Within DFT (r2SCAN), a regular Si-Si bond with added 2 H near the interface of SiO2 on Si0.75Ge0.25(001) strained to Si (1.6 Å into the Si0.75Ge0.25 from interface 1) (remark: one site in one model; includes a wider rearrangement of the stack; its depth differs with its charge; not checked against measurements) is found to have a binding energy (positive if bound) relative to 2 separate atoms of interstitial H 8.3 Å into the Si0.75Ge0.25 (Fermi level at the VBM of Si0.75Ge0.25) of 2.38 eV, a binding energy (positive if bound) relative to 2 separate atoms of interstitial H 8.3 Å into the Si0.75Ge0.25 (Fermi level at mid-gap of Si0.75Ge0.25) of 2.80 eV and a binding energy (positive if bound) relative to 2 separate atoms of interstitial H 8.3 Å into the Si0.75Ge0.25 (Fermi level at the CBM of Si0.75Ge0.25) of 2.23 eV.